{"compound": "zincblende SiC", "system": "Ti_{Si} defect, zero net charge", "method": "r2SCAN", "on-site force constant of Ti (in any direction) [eV/Å²]": 24.9}
{"compound": "zincblende BP", "space_group": "#216", "system": "Ti_{B} defect, q = +1, with off-site relaxation of the titanium atom", "method": "r2SCAN", "on-site force constant of Ti (softest direction) [eV/Å²]": 6.8, "on-site force constant of Ti (intermediate direction) [eV/Å²]": 26.4, "on-site force constant of Ti (stiffest direction) [eV/Å²]": 26.4}
{"compound": "rutile SnO₂", "system": "Ti_{Sn} defect, zero net charge", "method": "PBEsol", "on-site force constant of Ti (softest direction) [eV/Å²]": 13.0, "on-site force constant of Ti (intermediate direction) [eV/Å²]": 14.4, "on-site force constant of Ti (stiffest direction) [eV/Å²]": 21.3}
{"compound": "wurtzite ZnO", "space_group": "P63mc", "system": "Ti on Zn's site, charge +2", "method": "HSE06", "on-site force constant of Ti (softest direction) [eV/Å²]": 31.1, "on-site force constant of Ti (intermediate direction) [eV/Å²]": 33.6, "on-site force constant of Ti (stiffest direction) [eV/Å²]": 33.6}
{"compound": "ZnInGaO₄", "space_group": "#160", "system": "Ti_{Zn} defect, ordered structure, +2 charge state", "method": "HSE06", "remark": "its small supercell probably lowers the symmetry", "on-site force constant of Ti (softest direction) [eV/Å²]": 25.9, "on-site force constant of Ti (intermediate direction) [eV/Å²]": 33.3, "on-site force constant of Ti (stiffest direction) [eV/Å²]": 33.4}